Calculated properties

According to HSE06, a pair made of a Ga antisite on the As site and an As vacancy in gallium(III) arsenide (GaAs) (charge +2, spin 1/2, about Cs symmetry, nucleus: As with 4 Ga at 2.43 to 2.46 Å, 4.02 Å from the atom with the most spin, mean of 2 alike) (remark: probably depends on the cell's size; the isotropic part lacks core polarization; in a test radical the isotropic part was over 25% off the all-electron value) has a ⁷⁵As hyperfine principal component A_1 (ordered by increasing magnitude) of -3.74 MHz, a ⁷⁵As principal hyperfine coupling constant of intermediate magnitude of -6.11 MHz and a largest-magnitude principal value of the ⁷⁵As hyperfine tensor of 23.1 MHz.